borophosphosilicate glass (Si28B6P4O75, B:P:Si = 3:2:14), one CH4 molecule, at one cell's bottleneck, in a ring of 5 Si, 2 B and 7 O atoms, centred 1.98 Å from the nearest atom of the undisturbed glass, closest contact H to O 2.03 Å by r²SCAN+rVV10 (remark: not checked against measurements; the glass is a bond-switching model; bonds of the glass change; counted from a lower form of the glass) -> activation energy for permeation, from the gas phase to the top of the easiest path through the glass 1.99 eV, overall diffusion barrier along the optimal minimum-energy path (MEP) through the glass, referenced to the lowest-energy site 2.27 eV, ZPE-corrected minus uncorrected permeation barrier 0.16 eV